DFT results

Within LDA, Au2SnTe3 [Cmc21] (remark: doubtful: it includes the strain energy of another functional's geometry) is found to have an E_form of 0.0 eV per atom.
monoclinic ordered Sn0.125Si0.875 [Cm] ((001)-plane biaxial strain: +1.6%) was studied in PET-OMat-S (machine-learned potential), where its strain energy per atom equals 5.282 meV atom⁻¹ and its avg. in-plane stress (+ = tension) equals 2.386 GPa.